{"formula": "β-Ga2O3", "sg": "#12", "case": "W_Ga, charge +1, spin 1, on the Ga site with 6 O at a mean 2.00 Å, about C1 symmetry, nucleus: W with 6 O at 1.95 to 2.11 Å, part of the defect and with the most spin", "xc": "HSE", "remark": "transition-metal guests' couplings missed their lab check; much of the isotropic part may be the PAW potential's error; the PAW potential made test molecules' isotropic parts too large; the orbital term is left out, and may be large; the isotropic part lacks core polarization; in a test radical the isotropic part was over 25% off the all-electron value", "tungsten-183 principal hyperfine parameter of least magnitude [MHz]": -118, "tungsten-183 principal hyperfine parameter (middle by magnitude) [MHz]": -168, "A(¹⁸³W) principal value (largest in magnitude) [MHz]": -170}
{"formula": "ZrHfO4", "sg": "#7", "case": "W_Hf, polar orthorhombic phase, Hf and Zr in alternate (001) planes, charge -2, spin 1, about C1 symmetry, nucleus: W with 6 O at 2.07 to 2.28 Å and 1 Zr at 2.87 Å, part of the defect and with the most spin", "xc": "HSE", "remark": "transition-metal guests' couplings missed their lab check; this charge is never the stable one; much of the isotropic part may be the PAW potential's error; the PAW potential made test molecules' isotropic parts too large; the orbital term is left out, and may be large; the isotropic part lacks core polarization; in a test radical the isotropic part was over 25% off the all-electron value", "tungsten-183 principal hyperfine parameter of least magnitude [MHz]": -142, "tungsten-183 principal hyperfine parameter (middle by magnitude) [MHz]": -158, "A(¹⁸³W) principal value (largest in magnitude) [MHz]": -165}
{"formula": "m-HfO2", "case": "S_O–W_Hf pair, charge 0, spin 1, on the O site with 3 Hf at a mean 2.08 Å, about C1 symmetry, nucleus: W with 6 O at 2.07 to 2.18 Å and 1 S at 2.28 Å, part of the defect and with the most spin", "xc": "HSE", "remark": "transition-metal guests' couplings missed their lab check; much of the isotropic part may be the PAW potential's error; the PAW potential made test molecules' isotropic parts too large; the orbital term is left out, and may be large; the isotropic part lacks core polarization; in a test radical the isotropic part was over 25% off the all-electron value", "tungsten-183 principal hyperfine parameter of least magnitude [MHz]": -142, "tungsten-183 principal hyperfine parameter (middle by magnitude) [MHz]": -171, "A(¹⁸³W) principal value (largest in magnitude) [MHz]": -174}